Simulation summary

HSE06 gives an Al vacancy (V(Al)) in corundum (Al2O3) (charge -2, spin 1/2, about C1 symmetry, nucleus: Al with 6 O at 1.91 to 1.93 Å, part of the defect, 3.76 Å from the atom with the most spin) an e²qQ/h of ²⁷Al of 3.77 MHz, an EFG asymmetry (Vxx − Vyy)/Vzz of 0.12 and an integrated spin magnetization in the atom's Voronoi volume of 0.000 electrons.

PBE0-D3(BJ)//ωB97X-D3(BJ) gives the gas-phase DEA reaction LaI2(OH) + e⁻ → LaI(OH) + I⁻ (remark: not checked against measurements) a thermodynamic energy threshold E_thr at 0 K of 0.93 eV.

HSE06 on r²SCAN geometries predicts that an O atom (bonded to 2 In and 2 Zn; 2.98 Å from the defect) at an O vacancy (charge +2; the missing O was bonded to 2 In, 1 Ga and 1 Zn; nearest metals In at 2.4 Å, In at 2.5 Å, Zn at 2.6 Å, Ga at 2.8 Å and Zn at 2.9 Å) in amorphous In-Ga-Zn-O (In:Ga:Zn = 2:1:3) (remark: such values missed their lab check; a learned potential made the glass) has a ¹⁷O C_Q of -3.22 MHz.

ωB97X-D3(BJ) gives the RhCl(PF3)···CH4 precursor complex on the gas-phase oxidative-addition pathway to RhH(CH3)Cl(PF3) (triplet) (remark: a structure keeps a stray imaginary mode) a molar entropy at 298 K and 1 bar referenced to the isolated reactants of -88.4 J/(mol K), a sum of Hirshfeld charges on the atoms of the first reactant of -0.05 e and an integrated spin density on the atoms of reactant 1 of 1.94.

r²SCAN+rVV10 gives pinacolborane adsorbed on methylated amorphous SiO2 (a model of SiOCH), with 2.8 Si-CH3 and 1.4 OH per nm² (1.45 nm² cell) (remark: one patch of a glass that a learned potential made; the slab may have a lower form) a d_min(O_molecule–H_surface) of 1.82 Å and a net Bader charge of the adsorbed molecule of 0.02 e.

LAK on r²SCAN geometries predicts that an O atom (bonded to 2 In, 1 Ga and 1 Zn; 2.74 Å from the defect) at an O vacancy (charge 0; the missing O was bonded to 1 In, 1 Ga and 1 Zn; nearest metals Ga at 1.5 Å, Zn at 1.7 Å, In at 2.3 Å, Zn at 3.0 Å and Zn at 3.2 Å) in amorphous InGaZnO4 with a low mass density of 5.24 g cm⁻³ (remark: such values missed their lab check; a learned potential made the glass; the structure isn't a minimum in HSE06) has a ¹⁷O C_Q of 3.70 MHz.

r²SCAN + Boltzmann transport with a constant relaxation time predicts that YSi2 (space group #191) (r2SCAN structure) (remark: this method missed its lab check on Hall coefficients for a constant mean free path; the lattice has imaginary phonons at 295 K in one or more functionals; the mean Hall coefficient's sign depends on the scattering that is assumed) has an ordinary RH at 295 K (H ∥ a, low-field limit, negative if electron-like) of -0.769 ×10⁻¹⁰ m³/C, a RH (ordinary, B → 0, B ∥ c, T = 295 K, negative if electron-like) of 0.462 ×10⁻¹⁰ m³/C and a low-field ordinary Hall constant at 295 K, averaged over field directions (positive if hole-like) of -0.359 ×10⁻¹⁰ m³/C.

PBE0-D3(BJ)//ωB97X-D3(BJ) predicts that the gas-phase dissociative electron attachment e⁻ + NEtMe → MeN=CH2 + CH3⁻ (parent molecule: ethylmethylaminyl radical) (remark: not checked against measurements) has a thermodynamic energy threshold E_thr at 0 K of 1.25 eV.

ωB97X-D3(BJ) gives the protolytic elimination of HI from SiH2I2 + CH3OH to form SiH2IOCH3 in the gas phase an entropy of activation at 298 K with respect to the free reactants (singlet channel, 1 bar standard state) of -164.2 J/(mol K) and a ΔZPE‡ (singlet, relative to separated reactants) of 5.5 kJ mol⁻¹.

DD-r²SCAN predicts that a Mn atom occupying a Ga lattice site neighboring a Ga vacancy (Mn(Ga)–V(Ga)) in hexagonal GaN (net spin 1 μB at charge +2 and 2 μB at charge +1) (remark: the spin is unsure; may be a broken-symmetry spin state; such values missed their lab check) has a reorganisation energy λ for q = +2, starting at the q = +1 equilibrium geometry of 0.68 eV, a mean number of phonons emitted (Huang–Rhys factor) on relaxing in charge state +2 from the charge +1 geometry of 17, an effective vibrational quantum ħΩ at charge +2 along the generalized coordinate Q between charge states +2 and +1 of 34 meV, a reorganisation energy λ for q = +1, starting at the q = +2 equilibrium geometry of 0.65 eV, a mean number of phonons emitted (Huang–Rhys factor) on relaxing in charge state +1 from the charge +2 geometry of 17 and an effective vibrational quantum ħΩ at charge +1 along the generalized coordinate Q between charge states +2 and +1 of 34 meV.

r²SCAN gives NiSi (010) face, MnP-type, carrying 7.0 deposited hydrogen atoms per square nanometre, put down at random and annealed (mean of 2 samples, 114 Å² surface cell) a mean length of the Ni–H bonds joining the added atoms to the substrate of 1.65 Å and a mean length of the Si–H bonds joining the added atoms to the substrate of 1.49 Å.

HISS predicts that an O vacancy with 2 N in place of 2 O beside it near the interface of amorphous SiO2 on amorphous InGaZnO4 (model 2) (1.3 Å into the amorphous InGaZnO4 from interface 2) (remark: one site in one model; a lower structure may be missing; a nearby site is lower; a lower state of another sort isn't counted; the defect moves or rebonds away from this site; includes a wider rearrangement of the stack; an unsure charge correction; not checked against measurements) has a passivation energy E_pass with N2 and O2 molecules as atom reservoirs, negative for exothermic, at mid-gap EF of amorphous InGaZnO4 of 8.58 eV.

HSE06 on r²SCAN+rVV10 geometries predicts that a vacuum-separated ZrO2 (110) slab containing 8 cation planes and constructed from the non-centrosymmetric orthorhombic structure (space group Pca2_1) (polar axis c, at -3% biaxial strain, bare) (remark: not checked against measurements; it may have no barrier to the lower form; only metastable; the k-mesh can miss a band edge) has an electron affinity (E_vac − bulk EC), higher-E_vac face of 2.07 eV and an E_vac − E_CBM(bulk) at the face with the lower vacuum level of 1.16 eV.

HSE06 predicts that a C atom occupying an O lattice site (C(O)) in wurtzite ZnO (charge +1, spin 3/2, about C3v symmetry, nucleus: Zn with 4 O at 1.96 to 1.99 Å, 3.81 Å from the atom with the most spin, mean of 6 alike) (remark: this charge is never the stable one) has an integrated spin magnetization in the atom's Voronoi volume of -0.001 electrons, a local s-channel spin population (PAW-sphere projection) of -0.001 electrons and a PAW-sphere p spin population of the atom of -0.001 electrons.

ωB97M-V//ωB97X-D3(BJ) predicts that the gas-phase dissociation WCpH⁺ → WH⁺ + Cp (remark: not checked against measurements) has a reaction energy for dissociation at 0 K of 5.74 eV.

r²SCAN on HSE06 geometries predicts that an As vacancy neighboring the H interstitial (V(As)–H(i)) in zinc-blende GaAs (charge -1, spin 1/2, about C1 symmetry, nucleus: As with 4 Ga at 2.44 to 2.48 Å, 2.48 Å from the atom with the most spin) (remark: this charge is never the stable one) has a ⁷⁵As nuclear quadrupole coupling constant of 20.8 MHz and an integrated spin magnetization in the atom's Voronoi volume of 0.057 electrons.

LAK on r²SCAN geometries predicts that an O atom (bonded to 2 In and 1 Ga; 3.94 Å from the defect) at an O vacancy (charge 0; the missing O was bonded to 1 In and 2 Ga; nearest metals Ga at 2.0 Å, In at 2.0 Å, Ga at 2.7 Å, Ga at 3.2 Å and In at 3.5 Å) in a-In-Ga-O (cation ratio In:Ga = 3:1) (remark: such values missed their lab check; a learned potential made the glass) has a ¹⁷O C_Q of 5.38 MHz.

ωB97M-V//r²SCAN+rVV10 gives the reaction Hf* + F* + Sn(acac)2(g) → Hf(acac)* + SnF(acac)(g) at a top Hf atom (originally bonded to already come out onto the surface, 6.3 Å from its site, and has 6 F) on fluorinated m-HfO2(-111), F areal density 18.3 × 10¹⁴ cm⁻² (in a rebuilt form of the surface, 1.31 nm² cell) (remark: not checked against measurements; the surface has many rebuilt forms, and lower ones may exist; the surface is metastable, as it has a lower form) a ΔE_rxn for the ligand-uptake step of -1.23 eV.

rev-vdW-DF2 on r²SCAN+rVV10 geometries predicts that Fe on free-standing graphene with a 21.8° tilt GB (5-7 defects) (remark: not checked against measurements) has a ΔE‡ for passage through the sheet, relative to the landing site of 3.77 eV.

PBEsol on rescaled r²SCAN geometries gives cleavage along the (211) plane of ZrC (space group #225) (a cut that shares one atomic plane's atoms between the two sides, with C outermost on one side and Zr on the other) (remark: not checked against measurements; may be of another magnetic state; may depend on the slab's thickness; a molecule has left the face, so the crystal has begun to decompose) a work of cleavage into two relaxed (1×1) surfaces of 5.90 J/m2.

rev-vdW-DF2//r²SCAN+rVV10 predicts that the etch step (*N)3Si(NH2) + HF(g) + H2O(g) → (*N)3SiF + H2O(g) + NH3(g) (HF replacing NH2, with H2O as the proton's relay) on non-crystalline Si3N4 with surface concentrations [NH2] = 4.3 nm⁻² and [NH] = 4.3 nm⁻² (at the Si that starts bonded to N at 1.72, N at 1.75, N at 1.77 and N at 1.77 Å, whose 1.72 Å bond breaks, 1.16 nm² cell) (remark: not checked against measurements; one patch of a glass that a learned potential made; one site of one small amorphous model; the surface is metastable, as it has a lower form) has an E_coads (both molecules before reaction, negative when bound) of -1.58 eV.

r²SCAN+rVV10 predicts that tricarbonyl(1,3-cyclohexadiene)ruthenium adsorbed on a-TiO2 slab with 4.1 surface OH per nm² (1.46 nm² cell) (remark: one patch of a glass that a learned potential made) has a change in the surface-normal dipole moment per cell on adsorption, positive if its positive end is on the vacuum side of -0.13 e Å, a ΔZPE for adsorption of 0.02 eV and an entropy change on adsorption (harmonic approximation, 250 °C, 1 bar) of -194 J/(mol K).

HSE06 band edges on the r²SCAN+rVV10 line-up gives a short-circuited TiN(111)/AlN(0001)/TiN(111) capacitor with a wurtzite film and Ti-terminated electrodes (10 cation planes thick, rock-salt TiN strained to fit the film, abrupt single-domain model) (remark: this method missed its lab check; sensitive to spin) an electron Schottky barrier height with polarization pointing away from the interface of 2.20 eV, an electron barrier height for polarization directed toward the interface of 2.61 eV, a hole injection barrier at the electrode from which the polarization points away of 3.48 eV and a hole SBH at the interface on the head side of the polarization vector of 3.07 eV.

harmonic transition-state theory on RPBE//rev-vdW-DF2 gives SiH2I2(ads) → SiH2I(ads) + I(ads) on the Cu(111) surface (remark: it probably has a faster way to split) a log10 of the reverse reaction rate per site in s⁻¹ at unit coverages and 300 °C of 10.8 and a log10 of the reactive sticking coefficient at 300 °C of 0.0.